Computed values

A neutral Sc-on-Mo antisite (next to 6 Mo and 2 Sc) in ScMo5 (Cmmm) (36-atom cell) was studied in r2SCAN+SOC, where its density of states N(E) averaged over approximately EF ± 0.4 eV equals 0.680 states/eV per atom.

Within r2SCAN+D4, the point defect P(N) in Sr3MgN (R-3m, #166) (1 in 7) is found to have a density of states N(E) averaged over approximately EF ± 0.4 eV of 0.741 states/eV per atom.

Within optB86b-vdW, Ag substituting for Ti (site 2 of 3) in Ti3WAl2C2 (P3m1) (1 in 12) is found to have a density of states N(E) averaged over approximately EF ± 0.4 eV of 0.471 states/eV per atom.

Within DFT-PBEsol, TiZnGa (P-6m2) is found to have a density of states N(E) averaged over approximately EF ± 0.4 eV of 0.480 states/eV per atom.

Within DFT-PBEsol, Mo substituting for Ti in perovskite YTiO3 (Pnma) (1 in 8) (remark: doubtful: the cell isn't fully relaxed) is found to have a density of states N(E) averaged over approximately EF ± 0.4 eV of 0.378 states/eV per atom, a spin polarisation near the Fermi level of 57.45 %, a total magnetization of the cell of 3.988 μ_B and a maximum local spin moment of 0.861 μ_B.

The point defect Br(S) (site 2 of 6) in NbSn4S6Se4 (P3m1, #156) (1 in 24) was studied in optB88-vdW, where its density of states N(E) averaged over approximately EF ± 0.4 eV equals 0.247 states/eV per atom.

Within DFT-PBEsol, the neutral point defect V(Cu) (site 1 of 7) in Cu14ZnGe (Amm2, #38) (48-atom cell) is found to have a density of states N(E) averaged over approximately EF ± 0.4 eV of 0.316 states/eV per atom.

Mg2CdY3Cu3 (Amm2, #38) was studied in HSEsol, where its density of states N(E) averaged over approximately EF ± 0.4 eV equals 0.633 states/eV per atom and its alloy formation enthalpy from the P-62m parent compounds MgYCu and CdYCu equals -6.725 meV per atom.

Within DFT-r2SCAN, a neutral In vacancy (next to 12 In) in In7Al (Fm-3m) (32-atom cell) (remark: doubtful) is found to have a density of states N(E) averaged over approximately EF ± 0.4 eV of 0.526 states/eV per atom.

Within DFT-PBEsol, a neutral Ge-on-Au antisite (4-fold site) in Ba2Au3Ga4Ge (P-4m2) (30-atom cell) is found to have a density of states N(E) averaged over approximately EF ± 0.4 eV of 0.458 states/eV per atom.

The point defect Ga(Zn) (site 1 of 4) in Ta3MoZn8 (P3m1, #156) (1 in 24) was studied in DFT-r2SCAN, where its density of states N(E) averaged over approximately EF ± 0.4 eV equals 0.332 states/eV per atom.

The point defect Hg(Au) in Mg3Au2Zn (P4/mmm, #123) (1 in 16) was studied in AM05, where its density of states N(E) averaged over approximately EF ± 0.4 eV equals 0.299 states/eV per atom.

Within DFT-PBEsol, the point defect Ni(Co) in MnCoSn4 (C2/m, #12) (1 in 4) is found to have a density of states N(E) averaged over approximately EF ± 0.4 eV of 0.605 states/eV per atom, a spin polarisation near the Fermi level of -6.60 %, a total magnetization of the cell of 1.861 μ_B and a maximum local spin moment of 3.362 μ_B.

Within DFT-PBEsol, P substituting for Te (next to 1 Cu and 2 Pd) in PdCuTe4 (P2/m) (1 in 32) (remark: doubtful: this method may have relaxed the cell to another structure than the given one) is found to have a density of states N(E) averaged over approximately EF ± 0.4 eV of 0.534 states/eV per atom.

The point defect Ni(In) (11-fold site) in Pt2In3 (P-3m1, #164) (1 in 18) was studied in DFT-PBEsol, where its density of states N(E) averaged over approximately EF ± 0.4 eV equals 0.352 states/eV per atom.

The point defect Sn(Si) in beta-zirconium monosilicide (Cmcm, #63) (1 in 12) was studied in DFT-PBEsol, where its density of states N(E) averaged over approximately EF ± 0.4 eV equals 0.351 states/eV per atom.

Within DFT-PBEsol, Hf3Si2 (P4/mbm, #127) is found to have a density of states N(E) averaged over approximately EF ± 0.4 eV of 0.652 states/eV per atom.

The point defect W(Ta) in Zr2TaRh (P4/mmm, #123) (1 in 8) was studied in DFT-r2SCAN, where its density of states N(E) averaged over approximately EF ± 0.4 eV equals 0.783 states/eV per atom.

Within HISS, the neutral point defect Pt(In) in ZrPtPdIn (F-43m, #216) (32-atom cell) is found to have a density of states N(E) averaged over approximately EF ± 0.4 eV of 0.430 states/eV per atom.

Cd substituting for Zn in Sc2RuZn4 (P4/nmm) (1 in 16) was studied in DFT-r2SCAN, where its density of states N(E) averaged over approximately EF ± 0.4 eV equals 0.251 states/eV per atom.

W substituting for Zr (next to 6 C) in Zr8In2C3N3 (P-3m1) (1 in 24) was studied in DFT-PBEsol, where its density of states N(E) averaged over approximately EF ± 0.4 eV equals 0.296 states/eV per atom.

Sr2PtI (P21/m, #11) was studied in DFT (LDA), where its density of states N(E) averaged over approximately EF ± 0.4 eV equals 0.384 states/eV per atom.

Within r2SCAN+SOC, the neutral point defect In(i) in Ca2Pt3InAl4 (P-4m2, #115) (30-atom cell) is found to have a density of states N(E) averaged over approximately EF ± 0.4 eV of 0.402 states/eV per atom.

Within MGGAC, TaPd5Ag2 (Fmmm, #69) is found to have a density of states N(E) averaged over approximately EF ± 0.4 eV of 0.411 states/eV per atom.

Within rev-vdW-DF2, the point defect As(C) (site 2 of 7) in Sn2Si6C7Ge (Cm, #8) (1 in 14) is found to have a density of states N(E) averaged over approximately EF ± 0.4 eV of 0.108 states/eV per atom.

The neutral point defect Nb(Al) in Nb6PtAl (Pm-3, #200) (32-atom cell) was studied in r2SCAN+SOC, where its density of states N(E) averaged over approximately EF ± 0.4 eV equals 1.034 states/eV per atom.

Within DFT-HSE06, the point defect Ni(Al) in Pt3Al (I4/mcm, #140) (25% Ni) is found to have a density of states N(E) averaged over approximately EF ± 0.4 eV of 0.599 states/eV per atom, a spin polarisation near the Fermi level of -8.81 %, a total magnetization of the cell of 1.45 μ_B and a maximum local spin moment of 1.074 μ_B.

Within HSEsol, a neutral Sc-on-Pd antisite (next to 3 In and 6 Sc) in Sc3Pd2In4 (P-6) (27-atom cell) is found to have a density of states N(E) averaged over approximately EF ± 0.4 eV of 0.373 states/eV per atom.

The neutral point defect Ba(i) in Ba5Al6 (P-6m2, #187) (33-atom cell) was studied in rev-vdW-DF2, where its density of states N(E) averaged over approximately EF ± 0.4 eV equals 0.627 states/eV per atom.

The point defect Cd(Bi) in Y2Ge2Bi (P4/mbm, #127) (1 in 6) was studied in DFT (LDA), where its density of states N(E) averaged over approximately EF ± 0.4 eV equals 0.489 states/eV per atom.

Within DFT-PBEsol, the point defect Pt(Cu) in Nb3Mo3CuAl (R3, #146) (1 in 4) is found to have a density of states N(E) averaged over approximately EF ± 0.4 eV of 1.029 states/eV per atom.

Within r2SCAN-L, NbMoSiGe3 (Amm2, #38) is found to have a density of states N(E) averaged over approximately EF ± 0.4 eV of 0.327 states/eV per atom.